Calculated properties

GaMnNiRu [F-43m], (110) slab, 6.2 Å film | DFT-PBEsol | work function φ 4.68 eV